According to DFT-LDA, Au2CuIn [P4/mmm] (on the lattice of Ni2CuIn) (remark: doubtful) has a mean magnitude of the group velocity on the Fermi surface of 12.52 10⁵ m/s.

At the r²SCAN level, orthorhombic Y7Ni2TeSe [Imm2, orthorhombic] ([001] axis strained uniaxially by +1%) shows a ΔE vs. the undeformed cell of 0.570 meV atom⁻¹ and a uniaxial stress (+ tensile, − compressive) of 0.670 GPa.